When the product complex of the gas-phase reaction Hf(CH3O)(MeCp)2(CH3) + Si(NH2)4 → Hf(CH3O)(MeCp)(CH3)(NH2) + Si(NH2)3(cyclo[C(CH3)CHCHCHCH]) (singlet; second reactant: a molecular model of an amino group; surface modeled: silicon nitride) is calculated with r2SCAN-D4//ωB97X-D3(BJ) (remark: not checked against measurements), the enthalpy minus the summed enthalpies of the isolated reactants, all at 298 K is 54.8 kJ/mol. We ran PW6B95-D3(BJ)//ωB97X-D3(BJ) on the reactant-side complex (gas-phase protolysis, Ta(CH3)3Cl2 + CH3SH → Ta(CH3S)(CH3)3Cl + HCl) (singlet) (remark: not checked against measurements) and found that its enthalpy minus the summed enthalpies of the isolated reactants, all at 298 K is -24.0 kJ/mol.